DFT results

According to PBEsol ΔSCF on HSE06 geometries, an added O atom (bonded to 2 Si at 1.64 to 1.67 Å with an angle of 95°; 3.2 Å into the amorphous Si3N4 from the interface) at interstitial O (charge -2; 3.2 Å into the amorphous Si3N4 from the interface) in a stack of SiO₂ film on Si₃N₄ (remark: atoms' shifts narrowly missed their lab check; one small model of the interface; not converged with the cell's size; includes this model's interface dipole) has an oxygen 1s binding energy minus its average over the interior of the amorphous SiO₂ lacking the defect of -2.27 eV, an initial-state component of the O 1s binding-energy shift, referenced to the average peak position inside the pristine a-SiO₂ of -1.43 eV and a final-state shift ΔEFS(O 1s) vs. the mean line inside a-SiO₂ without the defect of -0.84 eV.
At the r2SCAN on HSE06 geometries level, Y at a substitutional site in C (Fd-3m) (charge 0, spin 1/2, about Cs symmetry, nucleus: C with 4 C at 1.49 to 1.59 Å and 1 Y at 2.43 Å, 1.49 Å from the atom with the most spin, mean of 2 alike) shows a Voronoi spin population of the atom of -0.001 electrons.
According to ωB97M-V/SMD//B3LYP-D4, the H₂SO₄-facilitated splitting of the Si–N linkage of Si(OH)₃-NHSiH₃ (a molecular model of silicon nitride) by water in aqueous media (with 3 extra water molecules treated explicitly, 1 mol L⁻¹ preassembled etchant, via an associative pathway) (remark: this method missed its lab check) has a G(reactant complex) − G(separated reactants) at 25 °C of 8.6 kJ/mol.
According to r2SCAN (VASP), Cu interstitial at the (111) intrinsic stacking fault in SiC (F-43m) (charge state +1, relative to its most stable bulk site on the lower-energy side of the polar fault) (remark: not checked against measurements; uncertain by about 0.01 eV from the potential step across the fault) has a defect site energy at a distance of 11.0 Å from the central plane of the fault in the anion-face direction (coordination: 4 C) of 0.247 eV, a defect site energy at a distance of 13.5 Å from the central plane of the fault in the anion-face direction (coordination: 4 C) of 0.245 eV and an E_site (13.5 Å from the fault midplane toward the cation face, neighbors: 4 Si + 6 C) of 1.627 eV.
According to HSE06-D3(BJ)//r2SCAN+rVV10, the reaction C2H5* + H* → C2H6(g) (recombinative desorption) at two top atoms that face each other across a trough (Ga-C2H5 and N-H) on GaN (10-10) surface, otherwise clean (periodic surface cell, 1.32 nm²) (remark: not checked against measurements) has a reaction energy to the separated products of 1.19 eV, a surface reaction energy excluding product desorption of 0.74 eV and an energy cost of desorbing the gaseous product from the surface of 0.44 eV.
At the RPBE//rev-vdW-DF2 level, H₂* + F* → HF* + H* over Ir(211) at an F precoverage of 14.6 per nm² (cell cross-section 1.09 nm^2) (remark: an adsorbed state may be short-lived; the layer rearranges into a lower form than its reference; the layer has a lower arrangement that the search missed; the layer rearranges into a higher form than its reference, and a lower one may exist) shows an Ea,rev (from separately adsorbed products) of 2.18 eV.
At the DFT-HSE06 level, Y on Zr's site next to Y on Zr's site in ZrSiO4 (I41/amd) (charge -1, spin 1/2, about Cs symmetry, nucleus: Zr with 8 O at 2.12 to 2.30 Å, 4.1 Å from the atom with the most spin) (remark: the isotropic part lacks core polarization) shows a ⁹¹Zr anisotropic hyperfine coupling constant b (A∥ = a + 2b) of -0.24 MHz.
At the r2SCAN ΔSCF on r2SCAN+rVV10 geometries level, an N atom (in NH2; bonded to 2 H, and to Ga of the surface; accepting an H bond from O) of the adsorbed product of the step OH* + NH3 → NH2* + H2O on hydroxyl-terminated beta-Ga₂O₃ (010) surface carrying 5.8 OH/nm² at terminal sites and 5.8 OH/nm² at bridging sites (areal coverage of 0.73 per square nanometer) (remark: not checked against measurements; the product may have lower forms) shows a N 1s chemical shift referenced to the nitrogen atom bonded to 3 H in the free NH₃ molecule of -2.39 eV, a ΔBE_initial(N 1s) vs. N bonded to 3 H in NH₃(g) of 0.22 eV and a final-state component ΔE_final of the N 1s shift from N bonded to 3 H in NH₃ gas of -2.61 eV.